DFT results

Ge(110), with one H on each top Ge atom, after adsorbing 1.5 HCl per nm², removal of one surface atom as GeH3(g), 1.36 nm² cell | RPBE//r2SCAN+rVV10 (remark: not checked against measurements; a rebuilt layer, which a real surface needn't reach; an upper bound) | energy cost of removal at the easiest site found, with any ligands abstracted from the surface 2.18 eV
initially unpassivated silicon (111), 2×2 adatom model with rest atoms, after adsorbing 2.6 chlorine atoms per nm², removal of one surface atom as SiCl2(g), surface unit cell of 1.53 nm² | RPBE//r2SCAN+rVV10 (remark: not checked against measurements; a rebuilt layer, which a real surface needn't reach; an upper bound) | energy cost of removal at the easiest site found, with any ligands abstracted from the surface 3.67 eV
GaN(0001) with 75% of the surface Ga atoms terminated by NH₂ and 25% by NH₃, after replacement of 8.6 NH₂/nm² with Cl, removal of one surface atom as GaCl3(g), surface unit cell of 1.05 nm² | HSE06//r2SCAN+rVV10 (remark: not checked against measurements; an upper bound; the polar slab has an unscreened field) | energy cost of removal at the easiest site found, with any ligands abstracted from the surface 3.58 eV
initially bare 4H-SiC(11-20), after adsorbing 14.9 O per nm², removal of one surface atom as CO2(g), 1.07 nm² cell | RPBE//r2SCAN+rVV10 (remark: not checked against measurements; a lower structure may exist; a rebuilt layer, which a real surface needn't reach; an upper bound) | energy cost of removal at the easiest site found, with any ligands abstracted from the surface 2.83 eV
Br adsorbed on clean InP(110), coverage 5.4 nm⁻², removal of one surface atom as InBr(g), surface unit cell of 1.47 nm² | rev-vdW-DF2//r2SCAN+rVV10 (remark: not checked against measurements; a rebuilt layer, which a real surface needn't reach; an upper bound) | energy cost of removal at the easiest site found, with any ligands abstracted from the surface 2.15 eV
diamond(111), with one H on each top C atom, after adsorbing 18.3 O per nm², removal of one surface atom as C(g), surface unit cell of 0.88 nm² | rev-vdW-DF2//r2SCAN+rVV10 (remark: not checked against measurements; an upper bound) | energy cost of removal at the easiest site found, with any ligands abstracted from the surface 12.04 eV
rhodium (100) surface, bare before adsorption, with 7.0 × 10¹⁴ F atoms/cm² adsorbed, removal of one surface atom as RhF3(g), surface unit cell of 1.15 nm² | RPBE//r2SCAN+rVV10 (remark: not checked against measurements; an upper bound) | energy cost of removal at the easiest site found, with any ligands abstracted from the surface 3.84 eV